Computed values

[r2SCAN + spin-orbit coupling] SrCaAs2 (space group P-62m), electrons (remark: The undoped crystal's own electrons and holes change the coefficient by 10 μV/K or more up to 10¹⁸ per cm³ at 300 K, up to 10¹⁹ at 600 K and up to 10²⁰ at 900 K, and the second set's often at heavier doping and lower temperature too. Those values hang on the gap, and on giving electrons and holes the same relaxation time. r2SCAN usually makes a gap too narrow. HSE06 gives these bands a gap of 0.57 eV): 300 K Seebeck coefficient when doped to 1e+18 carriers per cubic centimeter = -589 uV/K, 300 K Seebeck coefficient when doped to 1e+19 carriers per cubic centimeter = -408 uV/K, 300 K Seebeck coefficient when doped to 1e+20 carriers per cubic centimeter = -210 uV/K, 300 K Seebeck coefficient when doped to 1e+21 carriers per cubic centimeter = -32 uV/K
[HSE06 + spin-orbit coupling] NbVO₅ (space group Pnma), holes: 300 K Seebeck coefficient when doped to 1e+18 carriers per cubic centimeter = 673 uV/K, 300 K Seebeck coefficient when doped to 1e+19 carriers per cubic centimeter = 474 uV/K, 300 K Seebeck coefficient when doped to 1e+20 carriers per cubic centimeter = 278 uV/K, 300 K Seebeck coefficient when doped to 1e+21 carriers per cubic centimeter = 100 uV/K
[r2SCAN + spin-orbit coupling] Ca₂MgWN₄ (space group Pmn2₁), holes: 300 K Seebeck coefficient when doped to 1e+18 carriers per cubic centimeter = 629 uV/K, 300 K Seebeck coefficient when doped to 1e+19 carriers per cubic centimeter = 431 uV/K, 300 K Seebeck coefficient when doped to 1e+20 carriers per cubic centimeter = 238 uV/K, 300 K Seebeck coefficient when doped to 1e+21 carriers per cubic centimeter = 83 uV/K
[r2SCAN + spin-orbit coupling] Bi₂ZnO₄ (space group C2/m), conduction electrons: 300 K Seebeck coefficient when doped to 1e+18 carriers per cubic centimeter = -461 uV/K, 300 K Seebeck coefficient when doped to 1e+19 carriers per cubic centimeter = -267 uV/K, 300 K Seebeck coefficient when doped to 1e+20 carriers per cubic centimeter = -106 uV/K, 300 K Seebeck coefficient when doped to 1e+21 carriers per cubic centimeter = -26 uV/K
[HSE06 + spin-orbit coupling] CaRh₂O₄ (space group Fd-3m), holes: 300 K Seebeck coefficient when doped to 1e+18 carriers per cubic centimeter = 728 uV/K, 300 K Seebeck coefficient when doped to 1e+19 carriers per cubic centimeter = 530 uV/K, 300 K Seebeck coefficient when doped to 1e+20 carriers per cubic centimeter = 333 uV/K, 300 K Seebeck coefficient when doped to 1e+21 carriers per cubic centimeter = 147 uV/K
[HSE06 + spin-orbit coupling] Mg₂Nb₂O₇ (space group C2/m), holes: 300 K Seebeck coefficient when doped to 1e+18 carriers per cubic centimeter = 574 uV/K, 300 K Seebeck coefficient when doped to 1e+19 carriers per cubic centimeter = 377 uV/K, 300 K Seebeck coefficient when doped to 1e+20 carriers per cubic centimeter = 192 uV/K, 300 K Seebeck coefficient when doped to 1e+21 carriers per cubic centimeter = 80 uV/K
[r2SCAN + spin-orbit coupling] Li₂C₆H₄O₈S₂·2H₂O (space group P-1), holes (remark: The holes are so heavy that they may hop rather than move in bands, which the calculation assumes): 300 K Seebeck coefficient when doped to 1e+18 carriers per cubic centimeter = 736 uV/K, 300 K Seebeck coefficient when doped to 1e+19 carriers per cubic centimeter = 538 uV/K, 300 K Seebeck coefficient when doped to 1e+20 carriers per cubic centimeter = 339 uV/K, 300 K Seebeck coefficient when doped to 1e+21 carriers per cubic centimeter = 137 uV/K
[r2SCAN + spin-orbit coupling] CoTaTe2 (space group P3m1), holes (remark: The undoped crystal's own electrons and holes change the coefficient by 10 μV/K or more up to 10¹⁹ per cm³ at 600 K and up to 10²⁰ at 900 K, and the second set's often at heavier doping and lower temperature too. Those values hang on the gap, and on giving electrons and holes the same relaxation time. r2SCAN usually makes a gap too narrow. HSE06 gives these bands a gap of 0.70 eV): 300 K Seebeck coefficient when doped to 1e+18 carriers per cubic centimeter = 541 uV/K, 300 K Seebeck coefficient when doped to 1e+19 carriers per cubic centimeter = 346 uV/K, 300 K Seebeck coefficient when doped to 1e+20 carriers per cubic centimeter = 169 uV/K, 300 K Seebeck coefficient when doped to 1e+21 carriers per cubic centimeter = 43 uV/K
[r2SCAN + spin-orbit coupling] Rb₃TiF₇ (space group P4/mbm), holes (remark: The holes are so heavy that they may hop rather than move in bands, which the calculation assumes): 300 K Seebeck coefficient when doped to 1e+18 carriers per cubic centimeter = 827 uV/K, 300 K Seebeck coefficient when doped to 1e+19 carriers per cubic centimeter = 628 uV/K, 300 K Seebeck coefficient when doped to 1e+20 carriers per cubic centimeter = 430 uV/K, 300 K Seebeck coefficient when doped to 1e+21 carriers per cubic centimeter = 230 uV/K
[r2SCAN + spin-orbit coupling] PdSe (space group P4₂/m), holes (remark: The undoped crystal's own electrons and holes change the coefficient by 10 μV/K or more up to 10²⁰ per cm³ at 300 K, up to 10²¹ at 600 K and up to 10²¹ at 900 K, and the second set's often at heavier doping and lower temperature too. Those values, of which some even have their sign reversed, hang on the overlap, and on giving electrons and holes the same relaxation time. r2SCAN can close a real gap. HSE06 gives these bands a gap of 0.29 eV): 300 K Seebeck coefficient when doped to 1e+18 carriers per cubic centimeter = 10 uV/K, 300 K Seebeck coefficient when doped to 1e+19 carriers per cubic centimeter = 16 uV/K, 300 K Seebeck coefficient when doped to 1e+20 carriers per cubic centimeter = 56 uV/K, 300 K Seebeck coefficient when doped to 1e+21 carriers per cubic centimeter = 74 uV/K
[r2SCAN + spin-orbit coupling] TeSe₂ (space group P2₁), holes (remark: The undoped crystal's own electrons and holes change the coefficient by 10 μV/K or more up to 10¹⁸ per cm³ at 900 K, and the second set's often at heavier doping and lower temperature too. Those values hang on the gap, and on giving electrons and holes the same relaxation time. r2SCAN usually makes a gap too narrow. HSE06 gives these bands a gap of 1.25 eV): 300 K Seebeck coefficient when doped to 1e+18 carriers per cubic centimeter = 473 uV/K, 300 K Seebeck coefficient when doped to 1e+19 carriers per cubic centimeter = 282 uV/K, 300 K Seebeck coefficient when doped to 1e+20 carriers per cubic centimeter = 131 uV/K, 300 K Seebeck coefficient when doped to 1e+21 carriers per cubic centimeter = 33 uV/K
[r2SCAN + spin-orbit coupling] Ag₂SiS₃ (space group Cmc2₁), conduction electrons: 300 K Seebeck coefficient when doped to 1e+18 carriers per cubic centimeter = -319 uV/K, 300 K Seebeck coefficient when doped to 1e+19 carriers per cubic centimeter = -141 uV/K, 300 K Seebeck coefficient when doped to 1e+20 carriers per cubic centimeter = -39 uV/K
[HSE06 + spin-orbit coupling] triclinic Ca₅(AsO₄)₃F apatite, holes (remark: The holes are so heavy that they may hop rather than move in bands, which the calculation assumes): 300 K Seebeck coefficient when doped to 1e+18 carriers per cubic centimeter = 759 uV/K, 300 K Seebeck coefficient when doped to 1e+19 carriers per cubic centimeter = 561 uV/K, 300 K Seebeck coefficient when doped to 1e+20 carriers per cubic centimeter = 364 uV/K, 300 K Seebeck coefficient when doped to 1e+21 carriers per cubic centimeter = 179 uV/K
[r2SCAN + spin-orbit coupling] Ba2HfSnO6 (space group Fm-3m), electrons: 300 K Seebeck coefficient when doped to 1e+18 carriers per cubic centimeter = -394 uV/K, 300 K Seebeck coefficient when doped to 1e+19 carriers per cubic centimeter = -215 uV/K, 300 K Seebeck coefficient when doped to 1e+20 carriers per cubic centimeter = -116 uV/K, 300 K Seebeck coefficient when doped to 1e+21 carriers per cubic centimeter = -37 uV/K
[HSE06 + spin-orbit coupling] ordered Sc₂Se₀.₅S₂.₅ (space group C2/m), conduction electrons: 300 K Seebeck coefficient when doped to 1e+18 carriers per cubic centimeter = -484 uV/K, 300 K Seebeck coefficient when doped to 1e+19 carriers per cubic centimeter = -286 uV/K, 300 K Seebeck coefficient when doped to 1e+20 carriers per cubic centimeter = -96 uV/K
[HSE06 + spin-orbit coupling] AuSb₂S₂ (space group P2₁/m), conduction electrons: 300 K Seebeck coefficient when doped to 1e+18 carriers per cubic centimeter = 2 uV/K, 300 K Seebeck coefficient when doped to 1e+19 carriers per cubic centimeter = 2 uV/K, 300 K Seebeck coefficient when doped to 1e+20 carriers per cubic centimeter = 2 uV/K, 300 K Seebeck coefficient when doped to 1e+21 carriers per cubic centimeter = 2 uV/K